[DFT-LDA] triclinic Nb2N2SO (P-1, no. 2): energy of mixing from NbNO and NbNS in the P21/c structure = 64.60 meV/atom